## tetragonal HfZr3O8 in I-42m
DFT (PBEsol) results
remark: doubtful
hole mass (harmonic mean over directions): 1.545 m_e